First-principles data

Crystal  Symmetry  Functional  Result
rhombohedral Mg4CuAg2  R-3m, #166  r2SCAN  g(EF) 0.29 per eV per atom
orthorhombic SrY2Te4  Cmcm, #63  r²SCAN+rVV10  c-axis hole effective mass 0.30 mₑ; mh* (∥ b) 0.86 mₑ; hole effective mass along the a axis 1.6 mₑ
TlRuBrCl6  P1  r²SCAN+rVV10  number of 6s electrons per thallium atom in filled states 2.0; barycentre of the filled part of the Tl 6s band referenced to the valence band edge Ev -3.64 eV; number of 6p electrons per thallium atom in filled states 0.7; number of 4d electrons per ruthenium atom in filled states 6.3; barycentre of the filled part of the Ru 4d band referenced to the valence band edge Ev -3.40 eV; number of 4p electrons per bromine atom in filled states 4.8
monoclinic Er2Co3Si5  C2/c, #15  r2SCAN  average volume per atom 14.3 Å3/atom